Computed values

Mn segregated at the Σ9 (114)[1-10] symmetric tilt grain boundary in fcc Rh, one segregated atom for every 1.23 nm² of boundary
functional: DFT (PBEsol)
remark: the same calculation in r2SCAN missed its lab check
energy change on moving the solute from a substitutional site in bulk Rh to the most stable segregation site: -0.07 eV